Relaxed structures from a DFT study of interstitial O near the interface of SiO2 on 4H-SiC(11-20)

They can include metastable forms and reference structures, such as a clean host or a free molecule. Learned potentials proposed many of the starting structures, and made any amorphous part.

A periodic cell (C80H4O58Si106, charge -1, net moment 1 μB), relaxed in r2SCAN:
248
Lattice="10.6618 0 0 0 10.0772 0 0.455 0.5969 26.1351" pbc="T T T"
C 8.097 2.128 0.512
Si 2.795 0.172 0.614
C 2.804 2.092 0.592
C 4.546 7.091 0.646
C 6.417 9.53 0.614
Si 8.115 0.226 0.707
Si 4.564 5.199 0.7
C 10.044 7.238 0.727
Si 6.338 7.636 0.656
C 1.078 9.53 0.747
Si 1.004 2.649 0.764
Si 6.322 2.74 0.756
C 0.923 4.546 0.763
C 6.331 4.612 0.799
Si 9.913 5.369 0.77
Si 1.169 7.685 0.874
Si 9.009 2.746 2.128
Si 0.118 0.188 2.216
Si 5.44 0.166 2.151
C 5.45 2.055 2.242
Si 3.684 2.685 2.179
C 3.675 4.568 2.217
C 7.265 7.122 2.208
Si 3.712 7.728 2.235
Si 9.04 7.787 2.222
C 3.667 9.632 2.181
C 9.008 9.673 2.218
C 0.105 2.071 2.252
C 9.018 4.637 2.251
Si 1.902 5.179 2.273
Si 7.24 5.239 2.293
C 1.975 7.049 2.355
Si 2.791 0.185 3.735
Si 8.118 0.212 3.748
C 2.781 2.076 3.727
C 8.12 2.105 3.706
C 1.018 9.626 3.75
C 6.348 9.633 3.709
Si 1 2.697 3.785
Si 6.338 2.699 3.771
C 1.006 4.579 3.799
C 6.339 4.589 3.791
Si 4.567 5.217 3.76
Si 9.9 5.23 3.792
C 4.604 7.116 3.752
C 9.907 7.132 3.767
Si 1.027 7.736 3.81
Si 6.371 7.749 3.75
Si 0.122 0.186 5.3
Si 5.453 0.185 5.273
C 0.115 2.076 5.311
C 5.45 2.078 5.299
Si 3.671 2.701 5.281
Si 9.004 2.711 5.283
C 3.675 4.591 5.285
C 9.008 4.598 5.311
Si 1.902 5.22 5.324
Si 7.232 5.226 5.316
C 1.912 7.117 5.33
C 7.245 7.122 5.288
Si 3.69 7.743 5.286
Si 9.015 7.752 5.304
C 3.678 9.631 5.271
C 9.003 9.643 5.285
Si 2.785 0.188 6.821
Si 8.116 0.191 6.832
C 2.78 2.08 6.815
C 8.112 2.086 6.822
Si 6.335 2.706 6.845
C 6.341 4.595 6.837
Si 4.566 5.226 6.819
Si 9.899 5.228 6.849
C 4.576 7.121 6.804
C 9.904 7.125 6.834
Si 6.35 7.747 6.824
C 1.008 9.634 6.835
C 6.34 9.636 6.813
Si 1.003 2.705 6.856
C 1.009 4.593 6.852
Si 1.018 7.746 6.858
C 3.672 4.591 8.333
Si 3.682 7.749 8.338
C 5.443 2.084 8.38
C 10.774 2.084 8.394
Si 3.663 2.705 8.366
Si 8.999 2.709 8.379
C 9.01 4.598 8.373
Si 1.899 5.226 8.393
Si 7.237 5.228 8.37
C 1.909 7.122 8.38
C 7.244 7.124 8.351
Si 9.018 7.748 8.377
C 3.67 9.639 8.351
C 9.002 9.637 8.366
Si 5.447 10.267 8.366
Si 10.779 10.267 8.387
C 4.578 7.12 9.833
C 2.768 2.089 9.895
C 8.104 2.085 9.912
Si 6.327 2.709 9.935
C 1.014 4.598 9.932
C 6.346 4.599 9.89
Si 4.564 5.224 9.851
Si 9.908 5.227 9.915
C 9.921 7.123 9.901
Si 1.028 7.746 9.931
Si 6.356 7.747 9.89
C 1.002 9.639 9.919
C 6.333 9.638 9.9
Si 2.772 10.28 9.899
Si 8.112 10.266 9.915
Si 0.995 2.712 9.955
C 3.677 4.579 11.359
C 9.025 4.593 11.44
Si 7.257 5.226 11.422
C 7.294 7.124 11.398
Si 9.052 7.75 11.449
Si 3.691 7.784 11.354
C 9 9.641 11.445
C 3.656 9.65 11.412
Si 5.428 10.276 11.447
C 5.423 2.085 11.475
C 10.756 2.089 11.512
Si 3.651 2.698 11.452
Si 8.984 2.709 11.463
Si 1.911 5.227 11.493
C 1.922 7.125 11.459
Si 10.776 10.27 11.481
Si 4.647 5.356 12.718
C 4.722 7.195 12.718
C 2.729 2.032 12.933
C 6.319 4.592 12.933
Si 6.407 7.809 12.899
C 8.045 2.081 12.987
Si 9.93 5.232 12.988
C 9.923 7.117 13.001
Si 1.053 7.727 13.047
C 0.978 9.62 13.016
C 6.324 9.675 12.967
Si 2.756 10.209 12.992
Si 8.082 10.266 12.985
Si 1.009 2.736 13.079
Si 6.262 2.703 13.065
C 1.064 4.61 13.065
O 3.639 5.466 13.967
Si 3.817 7.489 14.318
Si 8.931 2.752 14.437
Si 7.168 5.292 14.439
C 3.726 9.404 14.446
C 8.937 4.627 14.465
C 7.207 7.155 14.467
Si 8.963 7.712 14.519
C 8.971 9.57 14.468
Si 10.689 10.226 14.536
C 5.305 1.993 14.644
C 10.679 2.053 14.605
Si 3.425 2.335 14.623
C 1.988 7.184 14.567
Si 5.427 10.168 14.57
Si 2.007 5.227 14.713
C 3.205 3.941 15.443
H 8.465 9.947 15.365
H 2.775 1.374 15.531
O 6.21 4.885 15.681
O 4.733 7.198 15.693
O 0.776 5.127 15.822
O 3.109 9.374 15.793
O 6.176 9.426 15.839
O 8.381 2.337 15.943
Si 9.869 5.353 15.92
O 9.559 6.966 15.888
Si 6.238 7.778 15.95
Si 1.781 8.387 15.941
O 0.587 9.501 15.889
O 5.498 2.505 16.016
O 10.922 2.454 16.028
Si 4.884 4.058 16.173
Si 9.581 2.833 16.941
O 9.439 4.446 17.221
O 1.668 7.587 17.344
O 6.898 7.426 17.417
O 4.647 4.654 17.648
O 9.525 2.096 18.351
Si 1.785 7.726 18.93
Si 7.186 8.038 18.9
O 8.643 8.778 18.961
Si 4.708 4.246 19.168
O 3.367 7.969 19.207
O 5.911 9.009 19.179
O 4.144 2.763 19.376
O 0.684 8.836 19.379
O 6.259 4.274 19.573
O 3.728 10.38 19.622
O 1.482 6.396 19.822
Si 4.444 8.976 19.848
Si 9.326 2.065 19.942
Si 9.875 9.139 19.975
O 3.852 5.253 20.071
O 7.232 6.995 20.145
O 1.78 1.996 20.245
Si 3.363 1.699 20.264
O 9.769 0.604 20.409
O 7.811 2.347 20.41
O 10.219 3.166 20.714
Si 2.51 5.671 20.849
Si 6.968 3.636 20.864
Si 1.033 2.954 21.309
O 9.746 8.362 21.381
O 4.616 8.623 21.418
O 1.761 4.385 21.46
O 7.824 4.837 21.505
Si 7.204 6.324 21.619
O 3.747 1.721 21.831
O 5.842 3.242 21.931
O 3.019 6.616 22.073
O 5.678 6.34 22.185
Si 4.431 7.354 22.398
Si 4.999 2.147 22.733
O 1.024 2.27 22.793
O 8.103 7.031 22.764
Si 9.014 8.357 22.809
O 5.905 0.859 23.008
O 8.047 9.608 23.112
Si 7.217 0.65 23.925
O 8.064 2.038 23.925
O 4.439 7.901 23.916
O 10.04 3.768 24.032
O 10.154 8.285 23.962
O 4.488 2.801 24.104
Si 0.857 3.125 24.154
O 2.218 4.021 24.338
O 7.59 4.57 24.432
Si 8.641 3.312 24.739
Si 3.621 3.659 25.136
Si 3.965 8.367 25.373
Si 10.302 8.992 25.399
O 6.484 10.465 25.378
O 4.32 5.088 25.512
Si 7.765 5.809 25.493
O 7.449 7.434 25.459
O 0.965 9.97 25.518
O 3.868 10.006 25.473
O 9.145 10.126 25.516
O 0.75 2.458 25.632
H 6.014 2.894 25.726
O 9.377 5.665 25.662
O 2.473 7.76 25.69
H 1.904 5.536 26.026

A periodic cell (C80H4O58Si106, charge -1, net moment 1 μB), relaxed in r2SCAN:
248
Lattice="10.6618 0 0 0 10.0772 0 0.455 0.5969 26.1351" pbc="T T T"
C 8.1 2.129 0.51
Si 2.799 0.171 0.611
C 2.807 2.092 0.588
C 4.55 7.091 0.647
C 6.42 9.531 0.611
Si 8.118 0.226 0.705
Si 4.567 5.2 0.7
C 10.046 7.237 0.727
Si 6.341 7.637 0.655
C 1.081 9.53 0.744
Si 1.007 2.648 0.76
Si 6.326 2.74 0.754
C 0.926 4.545 0.761
C 6.333 4.612 0.797
Si 9.916 5.368 0.769
Si 1.172 7.685 0.874
Si 5.442 0.166 2.149
Si 9.012 2.745 2.126
Si 0.12 0.187 2.213
C 0.108 2.071 2.249
C 5.453 2.054 2.239
Si 3.688 2.684 2.175
C 3.678 4.568 2.216
C 9.021 4.637 2.249
C 7.268 7.121 2.206
Si 3.714 7.728 2.235
Si 9.043 7.786 2.222
C 3.669 9.632 2.178
C 9.011 9.673 2.215
Si 1.905 5.178 2.272
Si 7.243 5.239 2.292
C 1.978 7.048 2.355
Si 2.793 0.184 3.731
Si 8.12 0.211 3.746
C 2.784 2.075 3.721
C 8.123 2.104 3.703
Si 6.374 7.748 3.749
C 1.021 9.625 3.747
C 6.35 9.632 3.706
Si 1.003 2.696 3.782
Si 6.341 2.698 3.768
C 1.009 4.578 3.798
C 6.341 4.588 3.79
Si 4.57 5.216 3.76
Si 9.903 5.229 3.791
C 4.607 7.115 3.751
C 9.91 7.131 3.766
Si 1.03 7.735 3.81
Si 0.124 0.185 5.297
Si 5.455 0.184 5.269
C 0.117 2.075 5.307
C 5.452 2.077 5.295
Si 3.673 2.7 5.275
Si 9.006 2.71 5.28
C 3.677 4.59 5.284
C 9.01 4.597 5.31
Si 1.904 5.219 5.324
Si 7.234 5.225 5.316
C 1.914 7.116 5.329
C 7.247 7.121 5.286
Si 3.692 7.741 5.285
Si 9.017 7.75 5.303
C 3.68 9.63 5.266
C 9.005 9.642 5.281
Si 2.787 0.186 6.815
Si 8.118 0.19 6.828
C 2.782 2.079 6.805
C 8.115 2.084 6.818
Si 6.337 2.705 6.841
C 6.343 4.594 6.835
Si 4.569 5.224 6.821
Si 9.9 5.227 6.849
C 4.578 7.119 6.803
C 9.906 7.123 6.834
Si 6.352 7.746 6.823
C 1.01 9.633 6.832
C 6.342 9.634 6.808
Si 1.005 2.703 6.852
C 1.011 4.592 6.852
Si 1.02 7.744 6.858
C 3.675 4.59 8.336
Si 3.683 7.746 8.338
C 3.672 9.634 8.341
C 5.446 2.082 8.374
C 10.775 2.083 8.389
Si 3.666 2.705 8.352
Si 9 2.708 8.375
C 9.01 4.597 8.372
Si 1.902 5.224 8.394
Si 7.236 5.227 8.371
C 1.91 7.121 8.381
C 7.243 7.122 8.35
Si 9.018 7.746 8.377
C 9.003 9.635 8.362
Si 5.448 10.264 8.36
Si 10.779 10.265 8.383
C 4.577 7.118 9.835
C 2.771 2.083 9.869
C 8.105 2.083 9.907
Si 0.999 2.709 9.947
Si 6.328 2.709 9.931
C 1.013 4.596 9.931
C 6.345 4.598 9.893
Si 4.562 5.227 9.864
Si 9.908 5.226 9.915
C 9.919 7.121 9.901
Si 1.026 7.744 9.933
Si 6.354 7.745 9.89
C 1.001 9.638 9.916
C 6.334 9.636 9.893
Si 2.773 10.274 9.886
Si 8.113 10.263 9.909
Si 3.648 2.702 11.42
C 3.661 4.583 11.371
C 9.029 4.593 11.44
Si 7.258 5.231 11.424
C 7.291 7.126 11.399
Si 9.048 7.747 11.449
Si 3.693 7.769 11.362
C 3.656 9.64 11.395
C 9 9.638 11.439
Si 5.425 10.271 11.437
C 5.422 2.083 11.472
C 10.761 2.089 11.505
Si 8.992 2.709 11.453
Si 1.902 5.227 11.495
C 1.914 7.124 11.466
Si 10.775 10.268 11.478
C 4.712 7.172 12.729
Si 4.619 5.298 12.785
C 2.695 1.993 12.881
C 6.337 4.598 12.929
Si 6.391 7.796 12.901
C 8.062 2.076 12.97
Si 6.29 2.717 13.049
Si 9.925 5.231 12.994
C 9.913 7.114 13.006
C 0.971 9.618 13.019
C 6.317 9.668 12.957
Si 2.757 10.19 12.97
Si 8.075 10.261 12.972
Si 0.996 2.732 13.08
C 1.068 4.61 13.08
Si 1.044 7.728 13.057
O 3.646 5.54 14.077
Si 3.7 2.726 14.181
Si 3.801 7.483 14.325
Si 8.927 2.748 14.431
Si 7.151 5.289 14.447
C 3.714 9.426 14.417
C 8.929 4.624 14.476
C 7.189 7.152 14.483
Si 8.949 7.708 14.524
C 8.954 9.566 14.458
Si 10.668 10.224 14.534
C 5.364 1.98 14.642
C 10.674 2.05 14.603
C 1.967 7.211 14.59
Si 5.414 10.166 14.551
Si 2.018 5.221 14.74
H 8.447 9.948 15.352
C 3.085 3.768 15.547
O 6.122 4.885 15.645
O 4.701 7.264 15.735
O 3.012 9.55 15.711
O 6.173 9.45 15.83
O 8.379 2.327 15.939
O 0.782 5.131 15.851
Si 9.868 5.35 15.928
O 9.549 6.961 15.894
Si 1.768 8.453 15.932
O 0.521 9.509 15.913
O 10.921 2.447 16.027
O 5.52 2.482 16.01
Si 6.223 7.804 15.959
Si 4.854 4.008 16.189
H 2.595 3.166 16.324
Si 9.576 2.824 16.938
O 9.435 4.436 17.225
O 1.718 7.657 17.342
O 6.889 7.456 17.425
O 4.613 4.622 17.652
O 9.529 2.082 18.346
Si 1.805 7.748 18.932
Si 7.185 8.067 18.907
O 8.648 8.794 18.967
Si 4.706 4.226 19.177
O 3.391 7.95 19.238
O 5.913 9.047 19.191
O 4.206 2.717 19.376
O 0.697 8.85 19.39
O 6.259 4.302 19.568
O 3.677 10.362 19.649
O 1.483 6.404 19.797
Si 9.324 2.067 19.937
Si 4.449 8.985 19.867
Si 9.883 9.148 19.98
O 3.819 5.198 20.082
O 7.223 7.019 20.148
O 1.799 2.065 20.231
Si 3.367 1.703 20.274
O 9.775 0.613 20.419
O 7.806 2.358 20.39
O 10.21 3.176 20.704
Si 2.492 5.683 20.846
Si 6.971 3.649 20.854
Si 1.022 2.985 21.308
O 9.75 8.364 21.382
O 4.641 8.637 21.434
O 1.709 4.431 21.487
O 7.828 4.849 21.494
Si 7.202 6.333 21.616
O 3.747 1.731 21.84
O 5.845 3.249 21.919
O 3.02 6.638 22.053
O 5.674 6.335 22.179
Si 4.436 7.359 22.398
Si 5.007 2.157 22.733
O 1.023 2.28 22.782
O 8.098 7.038 22.763
Si 9.015 8.36 22.809
O 5.913 0.869 23.003
O 8.052 9.614 23.109
Si 7.223 0.655 23.923
O 8.071 2.042 23.922
O 4.441 7.892 23.92
O 10.044 3.773 24.03
O 10.155 8.284 23.962
O 4.503 2.814 24.103
Si 0.861 3.128 24.149
O 2.225 4.02 24.332
O 7.593 4.572 24.429
Si 8.646 3.316 24.739
Si 3.625 3.661 25.136
Si 3.968 8.365 25.375
Si 10.304 8.991 25.398
O 6.488 10.467 25.374
O 4.321 5.092 25.512
Si 7.767 5.81 25.492
O 7.451 7.435 25.458
O 0.967 9.969 25.516
O 3.871 10.005 25.47
O 9.147 10.126 25.514
O 0.754 2.459 25.626
H 6.019 2.894 25.724
O 9.379 5.665 25.662
O 2.475 7.759 25.69
H 1.907 5.536 26.024

A periodic cell (C80H4O58Si106, charge -1, net moment 1 μB), relaxed in r2SCAN:
248
Lattice="10.6618 0 0 0 10.0772 0 0.455 0.5969 26.1351" pbc="T T T"
C 8.104 2.127 0.508
Si 2.802 0.169 0.612
C 2.812 2.09 0.588
C 4.55 7.089 0.647
C 6.421 9.53 0.608
Si 8.12 0.224 0.704
Si 4.568 5.197 0.701
C 10.046 7.235 0.725
Si 6.343 7.636 0.656
C 1.083 9.528 0.742
Si 1.012 2.647 0.767
Si 6.329 2.739 0.759
C 0.931 4.542 0.759
C 6.334 4.612 0.796
Si 9.92 5.365 0.772
Si 1.171 7.684 0.876
Si 5.445 0.165 2.147
Si 9.015 2.746 2.129
Si 0.124 0.187 2.214
C 5.457 2.052 2.241
Si 3.693 2.683 2.179
C 3.68 4.566 2.216
C 9.025 4.635 2.248
C 7.268 7.12 2.206
Si 3.715 7.727 2.238
Si 9.043 7.785 2.222
C 3.673 9.629 2.176
C 9.014 9.672 2.212
C 0.113 2.07 2.254
Si 1.906 5.177 2.273
Si 7.248 5.234 2.292
C 1.978 7.047 2.355
Si 2.797 0.183 3.732
Si 8.124 0.212 3.746
C 2.79 2.074 3.725
C 8.129 2.103 3.706
Si 6.374 7.749 3.749
C 1.024 9.624 3.748
C 6.353 9.632 3.706
Si 1.009 2.698 3.789
Si 6.348 2.699 3.767
C 1.011 4.578 3.799
C 6.347 4.587 3.788
Si 4.577 5.215 3.762
Si 9.906 5.229 3.789
C 4.607 7.114 3.754
C 9.91 7.13 3.767
Si 1.031 7.734 3.811
Si 0.128 0.186 5.295
Si 5.46 0.186 5.27
C 0.122 2.074 5.312
C 5.46 2.078 5.298
Si 3.678 2.703 5.277
Si 9.013 2.711 5.28
C 3.684 4.59 5.284
C 9.015 4.598 5.312
Si 1.911 5.213 5.322
Si 7.236 5.227 5.312
C 1.916 7.113 5.332
C 7.248 7.122 5.288
Si 3.693 7.742 5.285
Si 9.018 7.751 5.301
C 3.684 9.63 5.269
C 9.01 9.641 5.281
Si 2.793 0.189 6.815
Si 8.123 0.191 6.824
C 2.789 2.079 6.816
C 8.122 2.084 6.821
Si 1.014 2.707 6.848
Si 6.346 2.709 6.845
C 6.348 4.595 6.834
Si 4.577 5.225 6.811
Si 9.911 5.228 6.849
C 4.579 7.12 6.81
C 9.907 7.124 6.835
Si 6.354 7.746 6.821
C 1.015 9.634 6.835
C 6.347 9.634 6.812
C 1.02 4.592 6.854
Si 1.021 7.745 6.855
C 3.683 4.592 8.335
Si 3.686 7.748 8.338
C 3.677 9.635 8.348
Si 5.453 0.19 8.356
Si 10.784 0.193 8.38
C 5.449 2.081 8.377
C 10.783 2.087 8.396
Si 3.674 2.705 8.356
Si 9.003 2.714 8.371
C 9.024 4.599 8.373
Si 1.906 5.227 8.389
Si 7.248 5.216 8.362
C 1.912 7.122 8.384
C 7.245 7.119 8.354
Si 9.019 7.748 8.371
C 9.008 9.637 8.364
Si 4.581 5.226 9.849
C 4.58 7.122 9.848
C 2.778 2.083 9.889
C 8.114 2.083 9.913
Si 1.007 2.714 9.949
Si 6.341 2.712 9.914
C 1.027 4.598 9.94
C 6.361 4.597 9.889
Si 9.923 5.229 9.902
C 9.919 7.124 9.906
Si 1.026 7.748 9.92
Si 6.359 7.748 9.885
C 1.007 9.64 9.921
C 6.339 9.638 9.899
Si 2.779 10.276 9.887
Si 8.119 10.268 9.904
Si 3.656 2.701 11.428
C 3.685 4.577 11.361
C 9.045 4.595 11.438
Si 7.274 5.229 11.406
C 7.287 7.126 11.409
Si 3.688 7.775 11.359
Si 9.049 7.753 11.445
C 3.661 9.646 11.415
C 9.004 9.64 11.441
Si 5.433 10.278 11.435
C 5.431 2.088 11.471
C 10.765 2.093 11.515
Si 8.995 2.709 11.451
Si 1.922 5.224 11.49
C 1.92 7.124 11.459
Si 10.778 10.272 11.469
Si 4.717 5.314 12.679
C 4.676 7.151 12.774
C 2.726 2.042 12.924
C 6.377 4.585 12.932
Si 6.389 7.795 12.903
C 8.058 2.071 12.978
Si 6.295 2.708 13.04
Si 9.925 5.239 12.982
C 9.928 7.123 13.01
Si 1.057 7.736 13.025
C 0.984 9.623 13.018
C 6.313 9.666 12.966
Si 2.754 10.227 12.969
Si 8.081 10.258 12.971
Si 1.002 2.738 13.073
C 1.065 4.628 13.092
O 3.846 5.199 14.051
Si 3.839 7.597 14.344
Si 8.93 2.745 14.43
Si 7.192 5.297 14.444
C 3.714 9.47 14.447
Si 3.481 2.442 14.538
C 8.952 4.625 14.472
C 7.204 7.161 14.474
Si 8.961 7.718 14.518
C 8.965 9.573 14.463
Si 10.682 10.222 14.527
C 5.323 2.027 14.61
C 10.68 2.051 14.605
C 2.038 7.174 14.558
Si 5.434 10.2 14.556
Si 1.863 5.287 14.744
C 3.426 4.246 15.077
H 8.463 9.955 15.36
H 2.825 1.738 15.655
O 6.275 4.93 15.747
O 4.728 7.241 15.711
O 3.066 9.453 15.783
O 6.172 9.455 15.832
O 8.376 2.322 15.937
O 0.756 5.131 15.918
Si 9.827 5.347 15.95
O 9.549 6.962 15.895
Si 1.786 8.401 15.948
O 0.556 9.465 15.878
O 5.468 2.546 15.998
O 10.919 2.468 16.027
Si 6.25 7.807 15.955
Si 4.946 4.111 16.18
Si 9.568 2.816 16.943
O 9.397 4.428 17.236
O 1.688 7.595 17.341
O 6.892 7.46 17.424
O 4.502 4.577 17.639
O 9.542 2.069 18.345
Si 1.782 7.727 18.936
Si 7.167 8.073 18.913
O 8.629 8.8 18.97
Si 4.662 4.198 19.173
O 3.371 7.936 19.214
O 5.884 9.043 19.175
O 4.187 2.688 19.386
O 0.674 8.839 19.365
O 6.225 4.294 19.521
O 3.636 10.34 19.655
O 1.46 6.396 19.815
Si 9.313 2.062 19.937
Si 4.423 8.97 19.862
Si 9.869 9.143 19.983
O 3.785 5.177 20.077
O 7.199 7.021 20.145
O 1.779 2.054 20.245
Si 3.343 1.681 20.291
O 7.786 2.361 20.346
O 9.76 0.607 20.421
O 10.191 3.167 20.714
Si 6.942 3.646 20.815
Si 2.47 5.668 20.861
Si 1.001 2.971 21.326
O 9.749 8.354 21.38
O 4.622 8.616 21.423
O 1.685 4.42 21.498
O 7.801 4.843 21.457
Si 7.187 6.328 21.614
O 3.736 1.705 21.852
O 5.815 3.241 21.874
O 3.009 6.624 22.058
O 5.661 6.325 22.177
Si 4.424 7.348 22.406
Si 5.004 2.153 22.728
O 1.011 2.263 22.793
O 8.094 7.03 22.75
Si 9.011 8.353 22.811
O 5.925 0.875 22.992
O 8.05 9.61 23.098
Si 7.23 0.656 23.923
O 8.078 2.043 23.915
O 4.435 7.891 23.919
O 10.048 3.772 24.032
O 10.151 8.279 23.961
O 4.514 2.824 24.093
Si 0.861 3.121 24.16
O 2.23 4.006 24.325
O 7.599 4.573 24.424
Si 8.649 3.316 24.743
Si 3.631 3.658 25.138
Si 3.967 8.363 25.38
Si 10.303 8.989 25.4
O 6.49 10.466 25.367
O 4.321 5.092 25.509
Si 7.769 5.808 25.495
O 7.452 7.433 25.454
O 0.966 9.967 25.511
O 3.872 10.003 25.467
O 9.145 10.125 25.506
O 0.755 2.455 25.634
H 6.024 2.895 25.726
O 9.381 5.664 25.662
O 2.474 7.757 25.69
H 1.913 5.531 26.023

A periodic cell (C80H4O58Si106, charge -2), relaxed in r2SCAN:
248
Lattice="10.6618 0 0 0 10.0772 0 0.455 0.5969 26.1351" pbc="T T T"
C 8.103 2.122 0.513
Si 2.805 0.161 0.616
C 2.82 2.084 0.579
C 6.42 9.526 0.615
Si 8.12 0.218 0.713
Si 4.571 5.195 0.712
C 4.553 7.085 0.653
C 10.05 7.229 0.731
Si 6.344 7.631 0.661
C 1.086 9.521 0.747
Si 1.016 2.64 0.762
Si 6.329 2.732 0.763
C 0.931 4.537 0.763
C 6.337 4.605 0.803
Si 9.92 5.359 0.777
Si 1.175 7.676 0.881
Si 9.018 2.737 2.135
Si 0.126 0.178 2.22
Si 5.448 0.157 2.161
C 5.459 2.045 2.245
C 0.116 2.062 2.249
Si 3.694 2.675 2.182
C 3.683 4.559 2.223
C 7.271 7.114 2.211
Si 3.719 7.719 2.248
Si 9.047 7.778 2.231
C 3.674 9.623 2.184
C 9.015 9.665 2.219
C 9.026 4.628 2.254
Si 1.91 5.168 2.28
Si 7.248 5.23 2.302
C 1.982 7.039 2.358
Si 2.799 0.174 3.745
C 2.79 2.066 3.725
C 8.13 2.095 3.706
C 6.356 9.623 3.713
Si 8.126 0.202 3.757
Si 1.009 2.688 3.79
Si 6.348 2.689 3.779
C 1.015 4.569 3.801
C 6.347 4.579 3.797
Si 4.575 5.206 3.773
Si 9.909 5.219 3.801
C 4.611 7.106 3.762
C 9.915 7.122 3.77
Si 1.036 7.725 3.819
Si 6.378 7.739 3.763
C 1.026 9.616 3.75
Si 0.131 0.175 5.307
Si 5.461 0.174 5.285
C 0.124 2.066 5.309
C 5.46 2.066 5.301
Si 3.68 2.69 5.289
Si 9.013 2.701 5.29
C 3.685 4.58 5.291
C 9.016 4.587 5.314
Si 1.911 5.209 5.336
Si 7.24 5.213 5.332
C 1.92 7.106 5.33
C 7.252 7.111 5.296
Si 3.698 7.73 5.307
Si 9.023 7.74 5.315
C 3.686 9.619 5.277
C 9.011 9.632 5.286
Si 2.795 0.173 6.837
Si 8.123 0.18 6.84
C 2.79 2.067 6.815
C 8.121 2.074 6.821
C 6.35 4.583 6.847
Si 4.572 5.211 6.841
C 4.582 7.106 6.825
C 9.912 7.113 6.837
Si 6.355 7.732 6.843
C 1.017 9.622 6.834
C 6.348 9.622 6.819
Si 1.013 2.697 6.861
Si 6.344 2.695 6.855
C 1.022 4.583 6.853
Si 9.912 5.214 6.86
Si 1.028 7.732 6.867
C 3.681 4.58 8.345
C 5.453 2.069 8.38
C 10.783 2.077 8.385
Si 3.672 2.694 8.376
Si 9.012 2.701 8.384
C 9.021 4.587 8.373
Si 1.904 5.209 8.424
Si 7.251 5.213 8.393
C 1.914 7.109 8.378
C 7.246 7.11 8.364
Si 3.69 7.724 8.38
Si 9.019 7.734 8.387
C 3.681 9.614 8.362
C 9.01 9.625 8.365
Si 5.454 10.251 8.381
Si 10.786 10.266 8.387
C 2.777 2.047 9.881
C 8.115 2.068 9.908
Si 6.34 2.697 9.941
C 1.029 4.59 9.947
C 6.365 4.583 9.903
Si 4.587 5.188 9.894
Si 9.926 5.211 9.93
C 4.587 7.095 9.886
C 9.912 7.112 9.901
Si 1.018 7.75 9.917
Si 6.356 7.727 9.917
C 1.001 9.635 9.906
C 6.343 9.619 9.906
Si 2.781 10.246 9.915
Si 8.118 10.252 9.917
Si 1.012 2.716 9.954
C 3.754 4.488 11.334
Si 3.677 2.676 11.415
C 8.987 4.587 11.427
C 7.279 7.113 11.43
C 1.893 7.158 11.413
Si 3.697 7.717 11.443
C 3.676 9.618 11.447
C 9.003 9.623 11.443
C 5.456 2.058 11.475
C 10.76 2.064 11.482
Si 9 2.704 11.457
Si 7.219 5.212 11.472
Si 9.047 7.732 11.456
Si 5.445 10.257 11.461
Si 10.776 10.261 11.466
Si 1.985 5.233 11.614
C 2.736 2.054 12.915
C 4.711 7.108 12.905
C 8.087 2.064 12.991
Si 6.321 2.715 13.044
C 0.891 4.522 13.036
C 6.343 4.59 13.022
Si 4.468 5.185 13.027
Si 9.884 5.207 12.963
C 9.935 7.108 12.996
Si 1.07 7.754 13.023
Si 6.403 7.772 12.954
C 0.985 9.639 13.013
C 6.327 9.653 12.985
Si 8.092 10.247 12.984
Si 2.762 10.252 12.996
Si 0.983 2.713 13.053
O 2.835 5.687 13.059
Si 8.967 2.752 14.445
Si 3.832 7.699 14.399
Si 3.571 2.583 14.472
C 8.992 4.626 14.498
Si 2.017 5.338 14.516
Si 7.246 5.302 14.504
C 7.256 7.167 14.511
Si 9.015 7.699 14.523
C 3.725 9.549 14.494
C 8.986 9.556 14.464
Si 10.685 10.234 14.524
C 5.382 2.028 14.586
C 10.7 2.031 14.588
C 2.021 7.297 14.609
Si 5.459 10.229 14.576
C 3.769 4.409 14.738
H 8.484 9.936 15.361
H 2.882 1.959 15.62
O 0.969 5.091 15.801
O 4.741 7.298 15.758
O 6.211 9.476 15.843
O 3.067 9.553 15.83
O 5.584 2.629 15.919
O 6.43 5.01 15.897
Si 10.038 5.331 15.892
O 9.694 6.943 15.862
O 0.549 9.561 15.921
O 8.456 2.347 15.979
O 0.346 2.442 15.996
Si 5.026 4.199 16.036
Si 6.281 7.826 15.962
Si 1.775 8.497 15.975
Si 9.696 2.83 16.928
O 9.624 4.444 17.221
O 6.922 7.508 17.446
O 1.674 7.699 17.383
O 4.42 4.558 17.496
O 9.676 2.087 18.345
Si 7.174 8.137 18.914
Si 4.6 4.234 19.034
Si 1.762 7.803 18.966
O 8.629 8.875 18.989
O 5.878 9.092 19.189
O 4.174 2.718 19.336
O 3.355 7.968 19.274
O 6.151 4.375 19.449
O 0.678 8.933 19.426
O 3.629 10.373 19.678
O 1.408 6.473 19.842
Si 9.323 2.118 19.904
Si 4.422 9.008 19.879
O 3.71 5.198 19.957
Si 9.858 9.216 20.009
O 1.766 2.099 20.231
O 7.774 2.447 20.196
O 7.208 7.098 20.16
Si 3.335 1.733 20.262
O 9.71 0.672 20.474
O 10.171 3.211 20.738
Si 6.909 3.702 20.702
Si 2.453 5.702 20.816
Si 0.993 3.013 21.314
O 7.785 4.871 21.377
O 9.73 8.405 21.396
O 4.638 8.651 21.444
O 1.68 4.459 21.489
Si 7.192 6.354 21.592
O 3.732 1.776 21.828
O 5.845 3.251 21.813
O 3.034 6.624 22.025
O 5.671 6.34 22.169
Si 4.432 7.361 22.392
Si 5.014 2.202 22.689
O 1.018 2.291 22.781
O 8.108 7.013 22.753
Si 8.996 8.357 22.821
O 5.908 0.91 22.994
O 8.008 9.589 23.132
Si 7.204 0.664 23.927
O 8.082 2.033 23.923
O 4.431 7.879 23.92
O 10.047 3.774 24.042
O 10.141 8.281 23.969
O 4.539 2.884 24.059
Si 0.865 3.129 24.155
O 2.231 4.016 24.333
O 7.598 4.566 24.428
Si 8.649 3.309 24.745
Si 3.639 3.666 25.129
Si 3.969 8.352 25.381
Si 10.304 8.984 25.407
O 6.481 10.476 25.38
O 4.32 5.099 25.521
Si 7.769 5.801 25.498
O 7.45 7.426 25.459
O 0.97 9.96 25.517
O 3.873 9.993 25.472
O 9.15 10.12 25.52
O 0.763 2.451 25.626
H 6.021 2.893 25.73
O 9.38 5.66 25.668
O 2.475 7.75 25.693
H 1.912 5.53 26.028
